Task: estimate the rev-vdW-DF2 result for Al(N(CH3)2)F2 adsorbed on Al/Co-terminated CoAl(110).
Answer: closest Al(ads)–Co(surf) contact 2.36 angstrom, shortest bond from adsorbate Al to surface Al 2.80 angstrom, closest N(ads)–Al(surf) contact 2.04 angstrom, closest F(ads)–Al(surf) contact 1.95 angstrom, Al–N bond length in the adsorbate 1.95 angstrom and C–N bond length in the adsorbate 1.48 angstrom